DFT results

Formula; Symmetry; Method; Remark; Heat of formation [eV/atom]; experimental value
magnesium dioxide; R-3m, #166; DFT (PBE); doubtful: it includes the strain energy of another functional's geometry; -1.7; MgO2 (Pa-3): formation enthalpy = -148.9 kcal/mol (298 K)